First-principles data

1. MnAu₈Cu₂ [#12], +0.75% biaxial strain in the (100) plane: PBEsol volume 16 A^3/atom
2. Sc₂MnNi [#123]: PET-OMat-S (machine-learned potential) ΔH_f -0.2 eV per atom
3. InGeO₃ [#162]: PBEsol+D3 (remark: doubtful: it includes the strain energy of another functional's geometry) ΔH_f -1.6 eV per atom
4. Mo₃SSe₅ [#8]: GFN1-xTB (tight binding) directional harmonic mean hole mass ⟨1/m_h*⟩⁻¹ 1.623 m_e
5. B2 NiMn, +2% uniaxial strain along [001], other dimensions held: HSE06 DOS near E_F (about ±0.2 eV) 0.135 states/eV per atom, spin polarization P close to the Fermi level 100 %, maximum local spin moment 4.089 μ_B, E(ε) − E(0) 2.673 meV per atom, applied uniaxial stress (σ > 0 for tension) 3.601 GPa
6. Ga5Al2As3Sb4 [R3m]: r²SCAN ΔH_f -0.3 eV per atom
7. La₂Cu₂S₅ [#84]: MACE-MPA-0 (machine-learned potential) Hill-averaged shear modulus G_H 20.65 GPa, Hill Young's modulus E_H 56.35 GPa, single-crystal elastic constant C11 97.88 GPa, single-crystal elastic constant C12 56.96 GPa, single-crystal elastic constant C13 50.54 GPa, single-crystal elastic constant C33 111.4 GPa
8. BeZnTe₂ [#6], Pm order with 50% unlike pairs: HSEsol theoretical energy gap 2.5 eV
9. ZrTi₂Pt₂NiGe₃ [#44]: r²SCAN+rVV10 (remark: doubtful: it includes the strain energy of another functional's geometry) energy relative to the ordered Cm structure -6.324 meV per atom
10. Hf₂NbAl [#63]: r²SCAN cell parameter a 6.356 Å, cell parameter along the b axis 9.934 Å, lattice parameter c 4.889 Å, density 10.26 g/cm^3, average nearest-neighbor distance ⟨d_NN⟩ 2.887 Å
11. KNaBeGeF6 [R3]: r²SCAN (remark: doubtful) directional harmonic mean hole mass ⟨1/m_h*⟩⁻¹ 7.437 m_e
12. Ba₆SnO₈ [#225], +3% biaxial strain in the (001) plane: mBJ theoretical energy gap 3.8 eV
13. PbGe₂Si₃N₈ [#6]: SCAN electron effective mass m* 0.44 m_e
14. NbNi₃Ge₂ [#194]: MS2 (remark: doubtful: it includes the strain energy of another functional's geometry) ΔH_f -0.4 eV per atom
15. CaGe₄O₉ [#5]: HSE06 theoretical energy gap 5.1 eV
16. ScAgHfSe4 [Imma]: PET-OMat-S (machine-learned potential) Hill-averaged shear modulus G_H 19.43 GPa, Hill Young's modulus E_H 52.62 GPa, VRH Poisson's ratio 0.354, speed of sound (longitudinal, polycrystalline) 3.779 km s⁻¹, polycrystalline transverse sound velocity 1.795 km s⁻¹, Θ_D (elastic) 204.4 K